formula  symmetry  case  theory  wavenumber below which modes carry 50% of the heat in a polycrystal with 100 nm grains [1/cm]  wavenumber below which modes carry 90% of the heat in a polycrystal with 100 nm grains [1/cm]
orthorhombic CuNi3O4  Cmmm  at 300 K  r²SCAN+U  132  272
trigonal SrBiSbO6  P-31c  at 300 K  r2SCAN meta-GGA  69  191
Zn4MnTe5  I-4  at 300 K  r²SCAN+rVV10  44  93
SrCaTe2  P4/mmm  at 600 K  r²SCAN+rVV10  63  107
monoclinic Al2O3  C2/m  at 600 K  r2SCAN meta-GGA  142  329
tetragonal HfTi2Pt4Sb4  I-42m  at 300 K  r2SCAN meta-GGA  55  118
orthorhombic BaZnOSe  Cmcm  at 300 K  r2SCAN meta-GGA  60  213
monoclinic Ca3Si2O7  P21/c  at 600 K  r2SCAN meta-GGA  71  470
Y2NBr2Cl  C2/m  at 300 K  r²SCAN+rVV10  60  178
HfGeS4  Cmc21  at 300 K  r²SCAN+rVV10  71  165
rhombohedral Ni2HfGeO6  R3  at 600 K  r²SCAN+U  80  213
trigonal Mo2C  P-31m  at 600 K  r2SCAN meta-GGA  114  227